Computed values

According to PBE0-D3(BJ)//ωB97X-D3(BJ), gaseous IrS3 (name: iridium trisulfide) (remark: not checked against measurements; lacks the spin-orbit correction) has an adiabatic ionization energy (rearranged cation) of 9.02 eV.

According to PBE0-D3(BJ)//ωB97X-D3(BJ), the gas-phase dissociative ionization e⁻ + GaMe3(C2H4) → GaMe3⁺ + C2H4 + 2 e⁻ (remark: not checked against measurements) has a 0 K thermochemical limit for the reaction of 8.67 eV.

At the r²SCAN-D4/SMD//B3LYP-D4 with no outer waters level, [Hg(NH3)2(H2O)3]²⁺ + NH3 ⇌ [Hg(NH3)3(H2O)2]²⁺ + H2O in water (remark: the same calculation in ωB97M-V/SMD missed its lab check; the method's mean absolute error on like measurements is 8.8 log units) shows a log K for binding at 25 °C of 2.2.

According to RPBE ΔSCF on r²SCAN+rVV10 geometries, a Cl atom (bonded to Al, and to Ru of the surface) of intact adsorbed AlMe2Cl on clean RuAl(110) surface (at a coverage of 1.00/nm²) (remark: not checked against measurements; at best metastable, as a reacted form is lower) has a core-level Cl 2p3/2 binding-energy shift (relative to Cl bonded to Al in gaseous AlMe2Cl, after adding the adsorbate-free surface's work function) of -1.93 eV.

According to PBEsol ΔSCF on HSE06 geometries, an O atom (bonded to 1 H at 0.97 Å, 1 Zn at 1.99 Å and 2 Hf at 2.23 to 2.75 Å; bonded to the added H; 0.1 Å into the amorphous InGaZn4O7 from the interface) at an O vacancy with added 2 H (charge +2; 0.1 Å into the amorphous InGaZn4O7 from the interface) in a stack of amorphous HfO2 on amorphous InGaZn4O7 (remark: atoms' shifts narrowly missed their lab check; one small model of the interface; includes a wider rearrangement of the stack) has an O 1s core-electron binding energy shift (ΔCEBE), zeroed at the interior average of the amorphous InGaZn4O7 film without the defect of 1.33 eV, an initial-state contribution to the O 1s core-level shift relative to the mean line position inside defect-free amorphous InGaZn4O7 of 0.54 eV and a core-hole relaxation contribution to the O 1s chemical shift vs. the defect-free a-InGaZn4O7 interior average of 0.79 eV.

At the PBE0-D3(BJ)//ωB97X-D3(BJ) level, the reaction InCl(AsH3)(g) + e⁻ → InCl(g) + AsH3⁺(g) + 2e⁻ (remark: not checked against measurements) shows a 0 K thermochemical limit for the reaction of 9.88 eV.

At the PBEsol on rescaled r²SCAN geometries level, a free-standing 1.16 nm thick (100) film of TaP (I41md) (7 atomic layers) (remark: this method missed its lab check on elements' work functions) shows a Φ of 4.77 eV.

At the PBE0-D3(BJ) level, gaseous BF3(py) (py: pyridine) shows a d(B-F), centre to ligand of 1.372 angstrom, a d(B-N), centre to ligand of 1.656 angstrom, a partial charge on the central B from IAO population analysis of 0.87 e and a q(B) of the central atom from Bader analysis of 2.45 e.

At the optB88-vdW//rev-vdW-DF2 level, SiH3 on Br-precovered Mo(110) (3.6 Br/nm²) (cell cross-section 1.12 nm^2) (remark: the same calculation in rev-vdW-DF2 missed its lab check on clean surfaces; an adsorbed state may be short-lived) shows a ΔEf [SiH4(g)/H2(g) reference] of -1.84 eV and a change in adsorption energy relative to the clean surface (positive = weaker binding) of 0.12 eV.

According to r²SCAN+rVV10, a Si atom (in Cl2HSi; bonded to H and 2 Cl, and to O of the surface) of the adsorbed product of the step O-H* + SiHCl3 → O-SiHCl2* + HCl on α-cristobalite SiO2(101) with 4.9 single silanols per nm² (coverage 0.61 per nm²) (remark: the product may have lower forms) has an interatomic distance between bonded Si and H atoms of 1.46 angstrom, a minimum bond distance r_min(Si–Cl) of 2.04 angstrom, a longest Si–Cl bond length of 2.06 angstrom, a bond length between adsorbate Si and surface O of 1.60 angstrom and a z coordinate relative to the highest non-hydrogen atom of the slab without adsorbate of 1.6 angstrom.

According to HSE06, a sodium dopant on a tungsten site (Na_W) in 2H-WSe2 (P63/mmc) has a minimum Na–Se interatomic distance in charge state 0 of 2.65 angstrom, a distance of the Na atom from the lattice site, charge 0 of 0.05 angstrom, a minimum Na–Se interatomic distance in charge state -1 of 2.64 angstrom, a distance of the Na atom from the lattice site, charge -1 of 0.09 angstrom, a minimum Na–Se interatomic distance in charge state -2 of 2.65 angstrom and a distance of the Na atom from the lattice site, charge -2 of 0.04 angstrom.

According to rev-vdW-DF2, the reaction Sc(Me-amd)Cp2(g) + 3 AlH3(N(CH3)3)(g) → Al3Sc(s) + 12/5 CpH(g) + 3 N(CH3)3(g) + 2 HCN(g) + 29/5 H2(g) (Me-amd: N,N'-dimethylacetamidinate) (remark: this method missed its lab check, putting depositions too far uphill) has an electronic energy change of the reaction, ΔE of 6.52 eV, a ΔG_rxn (200 °C, each gas at 1 bar) of 0.03 eV, a ΔG_rxn (300 °C, each gas at 1 bar) of -1.16 eV and a ΔG_rxn (400 °C, each gas at 1 bar) of -2.36 eV.

At the transition-state theory on optB88-vdW//r²SCAN+rVV10 (no better than guessing on published processes) level, the initial uptake of tricarbonyl(1,3-cyclohexadiene)ruthenium with no inhibitor on amorphous Si3N4 bearing 4.3 NH2 and 4.3 NH nm⁻² compared with amorphous SiO2 bearing 4.1 OH nm⁻² (partial pressure of the precursor: 10 Pa) (remark: r2SCAN+rVV10 missed its lab check on sticking probabilities; first steps on ideal surfaces, not a film's selectivity; one patch of a glass that a learned potential made; the limits are for a further step that takes 1 s or no time; the slab has a lower form; this approach missed its lab check on selectivity; uptake on SiO2 may be too low) shows a lower limit of log10(uptake rate on Si3N4 / uptake rate on SiO2) at 150 °C of -11.7, a lower limit of log10(uptake rate on Si3N4 / uptake rate on SiO2) at 250 °C of -9.3, a lower limit of log10(uptake rate on Si3N4 / uptake rate on SiO2) at 350 °C of -7.6, an upper limit of log10 of the uptake rate on Si3N4 over that on SiO2 at 150 °C of -3.2, an upper limit of log10 of the uptake rate on Si3N4 over that on SiO2 at 250 °C of -0.8 and an upper limit of log10 of the uptake rate on Si3N4 over that on SiO2 at 350 °C of -0.7.

At the ωB97X-D3(BJ) level, the transition state for the gas-phase ligand-exchange reaction MoO2I2 + Si2H6 → MoH(O)2I + SiH3SiH2I (on the singlet potential energy surface) shows an interatomic distance R(Mo-I) of the cleaving bond of 2.79 angstrom, a bond order (Mayer) of the Mo–I bond undergoing cleavage of 0.72, an interatomic distance R(Si-H) of the cleaving bond of 1.76 angstrom, a bond order (Mayer) of the Si–H bond undergoing cleavage of 0.34, an incipient Mo–H bond distance of 1.76 angstrom and a Mayer bond index for the forming Mo-H bond of 0.54.

At the r²SCAN+rVV10 level, Hf0.25Zr0.75O2:Ca (3.12 cat%) in the monoclinic P21/c phase with compensating V_O on 1.56% of sites (σ = 0, single SQS configuration, Zr24Hf7CaO63) (remark: not checked against measurements) shows an orientationally averaged ε∞ of 4.75.

According to HSE06 (relaxed in HSE06), an O2 molecule at an interstitial site in amorphous InGaZnO with an In:Ga:Zn ratio of 5:1:3 (remark: a learned potential made the glass; not checked against measurements, and a related check on crystals missed) has a standard deviation of the (0/-1) charge transition level across sites adjacent to voids of 0.31 eV and a standard deviation of the (-1/-2) charge transition level across sites adjacent to voids of 0.30 eV.

At the transition-state theory on HSE06-D3(BJ)//r²SCAN+rVV10 level, the reaction Si2H6(g) → SiH3* + SiH3* (dissociative adsorption) at the two atoms of one dimer (bare Si and bare Si) on hydrogen-covered Si(001)-(2×1) surface, apart from the reaction site, with one carbon atom directly underneath that site (periodic surface cell, 2.36 nm²) (remark: r2SCAN+rVV10 missed its lab check on barriers; a lower path may exist) shows a common logarithm of the rate constant in s⁻¹ for the adsorbed reactant to cross the barrier at 800 °C of 10.1 and a common logarithm of the rate constant in s⁻¹ for the adsorbed reactant to cross the barrier at 1000 °C of 10.5.

At the r²SCAN+rVV10 level, oxygen-deficient HfO2 in the antipolar Pbca phase, with 1.56% of oxygen sites empty and no charge compensation (epitaxially constrained to the polar phase's +2% biaxially strained (111) plane, in its own most stable orientation, Hf32O63 cell) (remark: not checked against measurements) shows a theoretical band gap Eg (counting any defect levels) of 1.93 eV.

According to rev-vdW-DF2, the reaction Rh(acac)(CO)2* → Rh(CO)2* + acac* on Rh(111) precovered with 10.2 O per nm² (1.57 nm² cell, acac: acetylacetonate) (remark: this method missed its lab check on clean surfaces' barriers; a lower path may have been missed) has an activation energy from the adsorbed reactant of 0.73 eV.

According to r²SCAN with HSE06 band edges, a copper dopant on a zirconium site (Cu_Zr) in monoclinic ZrO2 (P21/c) (remark: this method missed its lab check on levels) has an E_ZPL (electron capture, initial charge -1) of 3.31 eV, a relaxation energy E_rel (electron capture, initial charge -1) of 0.95 eV, an average phonon energy for electron capture in charge state -1 of 51 meV, a classical energy barrier to non-radiative electron capture by the defect in charge state -1 of 1.46 eV and a free-to-bound emission linewidth at 300 K (electron capture in charge state -1) of 0.60 eV.

According to ωB97X-D3(BJ), gaseous Mo(CO)⁺ (sextet, cation of: carbonylmolybdenum) has a distance between the molybdenum and carbon atoms of 2.191 angstrom.

According to PBEsol + Boltzmann transport, δ-Ni2Si(010) with a flat, clean surface ((1×1) slab) (remark: the same calculation in r2SCAN missed its lab check on pure metals) has a fraction of drift momentum lost in surface scattering, 1 - p (0 if specular) of 0.300, a (ρ_film − ρ0)·t/2 for a thick film with two identical surfaces, averaged over current directions of 6.29 μΩ cm nm, a resistivity increase due to surface scattering times film thickness, per surface, for thick films carrying current along [100] of 5.94 μΩ cm nm, a resistivity increase due to surface scattering times film thickness, per surface, for thick films carrying current along [001] of 6.63 μΩ cm nm, a pre-relaxation diffuseness 1 - p of electron scattering (0 if perfectly specular) of 0.310 and a slope of film resistivity versus inverse thickness per surface, thick-film limit, if surface scattering were fully diffuse of 20.93 μΩ cm nm.

At the optB88-vdW//rev-vdW-DF2 level, Al(N(CH3)2)2Cl adsorbed on Al/Ir-terminated IrAl(110) (remark: the same calculation in rev-vdW-DF2 missed its lab check) shows a binding energy to the surface (negative if bound) of -3.14 eV and a formation energy referenced to solid Al and gas-phase CH4, NH3, HCl and H2 of -1.28 eV.

According to ωB97X-D3(BJ), gaseous SiH2(CH3)2 has a total dipole moment of 0.83 D.